rVV10 gives a two-dimensional crystal of LaAuSTe in R-3m, #166 (thickness 1 layer) a formation energy from the elements of -1.2 eV atom⁻¹.
PET-OMat-S (machine-learned potential) gives MgHg2Zn2Te5 in I-4m2 a formation energy from the elements of -0.4 eV atom⁻¹.
mBEEF predicts that HfPtNiZn in I-4m2 (remark: doubtful: it includes the strain energy of another functional's geometry) has a formation energy from the elements of -0.7 eV atom⁻¹.
r²SCAN gives Ta2CN in Cmc21 a formation energy from the elements of -0.8 eV atom⁻¹.
PET-MAD-S 1.6 (machine-learned potential) predicts that La2Pd3Pt9Sb2 in I4/mmm has a formation energy from the elements of -0.6 eV atom⁻¹.
PET-OMAD-S+D3(BJ) (machine-learned potential) predicts that Cu2HgGeTe2S2 in Pmn21 has a formation energy from the elements of -0.2 eV atom⁻¹.
HSE06 predicts that CdAl4SbP3Se in Pm has a formation energy from the elements of -0.6 eV atom⁻¹.
rev-vdW-DF2 predicts that SrCu<sub>2</sub>Sn intermetallic in P6<sub>3</sub>/mmc, #194 has a formation energy from the elements of -0.2 eV atom⁻¹.